Computed values

Task: estimate the HSE06-D3(BJ)//r2SCAN+rVV10 result for the reaction SiH3* → SiH3(g) (desorption of a radical) at a surface C atom on 4H-SiC(0001̄) with all other sites capped by H (a neighbouring C bears H, 0.98 nm² cell) (remark: not checked against measurements).
Answer: calculated desorption energy 4.24 eV